{"formula": "bare (0001) surface of α-Al2O3", "case": "reaction SiCl3* → SiCl2* + Cl* (further dissociation; following Si2Cl6 → SiCl3* + SiCl3*; the grafted Si is bonded to one O of the surface; SiCl3 = trichlorosilyl), 1.37 nm² slab cell", "xc": "r2SCAN+rVV10", "Si-O distance at the transition state (a bond that the reaction forms) [Å]": 1.66, "Si-Cl distance at the transition state (a bond that the reaction breaks) [Å]": 3.06, "lower bound on the transition state's imaginary frequency [cm-1]": 44}